Computed values

CuPt-ordered Ga2PAs was studied in GGA-PBEsol, where its atomic volume equals 21 Å^3/atom.